Computed values

Crystal, Symmetry, Case, Functional, Remark, Result, experiment
Cd8S5Se3, P3m1, -, PBE+D3(BJ), -, m_h* (harmonic average over directions) 0.332 mₑ, -
BiRb6As, P4/mmm, at 3 GPa, DFT (PBE), doubtful, m_h* (harmonic average over directions) 0.869 mₑ, -
CdCaAsBr, Pmm2, -, DFT-LDA, doubtful, m_h* (harmonic average over directions) 1.664 mₑ, -
MoGa2O6, P4_2/mnm, -, DFT (PBE), -, m_h* (harmonic average over directions) 1.782 mₑ; isotropic shear modulus μ (Hill approximation) 89.16 GPa; modulus of elasticity (Hill average) 230.7 GPa; elastic stiffness c11 240.7 GPa; elastic stiffness c12 155.8 GPa, -
ordered Sn0.5Si0.5C, P3m1, "-3% uniaxial strain along [0001], other dimensions held", r2SCAN meta-GGA, -, m_h* (harmonic average over directions) 0.505 mₑ, -
CuNaH2S2, Pccm, -, DFT (PBE), doubtful, m_h* (harmonic average over directions) 1.538 mₑ, -
ZnSnSSe, P3m1, -, vdW-DF2, -, m_h* (harmonic average over directions) 0.672 mₑ, -
Al2Ga3InN6, Cm, +1.5% biaxial strain in the (001) plane, PBE+D3, -, m_h* (harmonic average over directions) 0.558 mₑ, -
ZrSSe, -, "atomically thin sheet, +1.6% biaxial strain in its plane", vdW-DF-C09, -, m_h* (harmonic average over directions) 0.203 mₑ; strain energy 5.731 meV atom⁻¹; mean in-plane stress (σ_xx + σ_yy)/2 (negative in compression) 1.409 N/m, -
Al2Sc3YN6, Cm, "-1.5% uniaxial strain along [001], other dimensions held", DFT (PBE), -, m_h* (harmonic average over directions) 0.450 mₑ; strain energy 2.259 meV atom⁻¹; σ_uniaxial (tensile > 0) -4.006 GPa, -
PbCdTe2, R3m, -, DFT (PBE), -, m_h* (harmonic average over directions) 0.574 mₑ, -
ZrHfPb2O6, P4/mmm, -, DFT (PBE), doubtful, m_h* (harmonic average over directions) 1.752 mₑ, -
Mg3Cd3Zn2S8, C2/m, at 4.5 GPa, vdW-DF-cx, -, m_h* (harmonic average over directions) 0.517 mₑ, -
CuK5Sb2, R-3m, -1.2% biaxial strain in the (0001) plane, DFT (PBEsol), doubtful, m_h* (harmonic average over directions) 1.058 mₑ, -
ordered GeS0.5Se0.5, P2_1/m, -1.5% uniaxial strain along [010], GLLB-SC, -, m_h* (harmonic average over directions) 1.025 mₑ, -
V4SrCs2O12, P4/mmm, -, AM05, -, m_h* (harmonic average over directions) 2.727 mₑ, -
ordered Ti0.75Zr0.25O2, P-4m2, -, r2SCAN meta-GGA, doubtful, m_h* (harmonic average over directions) 1.212 mₑ, -
TaBiCa2O6, I4/m, -, DFT (PBE), -, m_h* (harmonic average over directions) 0.521 mₑ, -
GeSi2N4, P2_1/m, "+2% biaxial strain in the (001) plane, other dimensions held", GFN1-xTB (tight binding), -, m_h* (harmonic average over directions) 2.108 mₑ; strain energy 11.20 meV atom⁻¹; mean in-plane normal stress in the tension-positive convention 7.278 GPa, -
PbSi4C5, R3m, -3.6% biaxial strain in the (0001) plane, r2SCAN meta-GGA, doubtful: the gap is so narrow that the bands may be inverted, m_h* (harmonic average over directions) 0.537 mₑ, -
AlGe2TaO6, Fm-3m, -, AM05, doubtful, m_h* (harmonic average over directions) 0.423 mₑ, -
Zn5SSe2Te2, Imm2, -2.4% uniaxial strain along [100], DFT (PBEsol), -, m_h* (harmonic average over directions) 0.209 mₑ; strain energy 3.566 meV atom⁻¹; σ_uniaxial (tensile > 0) -1.915 GPa, -
TiZrBa2O6, Amm2, +1% uniaxial strain along [100], DFT-LDA, doubtful, m_h* (harmonic average over directions) 1.281 mₑ, -
wurtzite ZnSe, P6_3mc, -1.5% biaxial strain in the (0001) plane, MS2, -, m_h* (harmonic average over directions) 0.315 mₑ; strain energy 4.576 meV atom⁻¹; mean in-plane normal stress in the tension-positive convention -2.070 GPa, "unstrained ZnSe (zincblende, F-43m): hole mass 0.6 m_e (300 K)"
K2BaS2, P-3m1, -, PBE+D3(BJ), doubtful, m_h* (harmonic average over directions) 2.630 mₑ, -
GeBi2Te4, -, "atomically thin sheet, -0.8% uniaxial strain in its plane, at right angles to a shortest lattice vector", GLLB-SC, "doubtful: the k-points may have missed a band edge, or a crossing of bands", m_h* (harmonic average over directions) 0.519 mₑ, -
CaPbTe2, P4/mmm, -, GLLB-SC, -, m_h* (harmonic average over directions) 0.160 mₑ, -
pyrochlore-type Zr2La2O7, -, "-2.4% uniaxial strain along [001], other dimensions held", DFT-LDA, -, m_h* (harmonic average over directions) 0.803 mₑ, -
NbAg2NaS4, I-42m, -, DFT-LDA, -, m_h* (harmonic average over directions) 0.723 mₑ, -
VTiO4, P2_1/m, -, r2SCAN meta-GGA, -, m_h* (harmonic average over directions) 5.958 mₑ; maximum local spin moment 0.989 μB, -
ZrSi2O6, C2, -2% uniaxial strain along [100], DFT (PBE), -, m_h* (harmonic average over directions) 3.597 mₑ; strain energy 1.514 meV atom⁻¹; σ_uniaxial (tensile > 0) -1.258 GPa, -
β-Si3N4, P63/m, -, GLLB-SC, -, m_h* (harmonic average over directions) 1.074 mₑ, -